Calculated properties

| formula | case | method | ¹⁴N nuclear quadrupole coupling constant [MHz] | spin-up minus spin-down electron count in the atom's Voronoi cell [electrons] |
|---|---|---|---|---|
| beta-trisilicon tetranitride | C_i defect, charge +3, spin 1/2, about Cs symmetry, nucleus: N with 1 C at 1.43 Å and 3 Si at 1.86 to 1.89 Å, 1.43 Å from the atom with the most spin, mean of 2 alike | r²SCAN on HSE06 geometries | 2.37 | 0.052 |